Compound, Space group, System, Method, Remark, Result
trigonal Mg4SeTe3, P3m1, "(0001) biaxial strain ε_∥ = -1%, ordered-cell indexing", r2SCAN meta-GGA, -, calculated widest band gap in the vicinity of the Fermi level 2.696 eV; calculated gap between the highest occupied and lowest unoccupied levels 2.696 eV
orthorhombic SnSiO4, Cmmm, -, CHGNet 0.3.0 (machine-learned potential), -, cell volume per atom 10.2 Å³ per atom
cubic YNbMo4, F-43m, "neutral vacancy on the Mo sublattice, 24-atom supercell, referenced to the pure elements", PET-OMat-S (machine-learned potential), -, defect formation enthalpy ΔH_f 2.56 eV
(10-10)-oriented trigonal K2RhF6 surface, P-3m1, d_slab = 14.8 Å, DFT (PBEsol), -, net spin moment 0.11 μB per atom
monoclinic Hf2ZrTiO8, Pm, -, DFT (PBEsol), -, lattice parameter along the a axis 5.703 Å; b-axis lattice constant 3.395 Å; lattice parameter c 7.301 Å
In2GaSb2Bi, Imm2, "(010) surface, 4.6 Å film", DFT (PBEsol), -, ⟨d_NN⟩ 2.737 Å; distance between the top and bottom atomic planes of the slab 3.924 Å; minimum interatomic distance 2.698 Å
SnGeTeSe, -, 2D form, RPBE, doubtful: it includes the strain energy of another functional's geometry, ΔE_mix vs. isostructural 2D SnGeSe2 and 2D SnGeTe2 6.079 meV per atom
HfZrSe4, R-3m, "neutral Zr vacancy, 24-atom cell", DFT (PBEsol), -, "near-Fermi-level density of states (DOS, window half-width ≈ 0.4 eV) 0.213 states/eV per atom"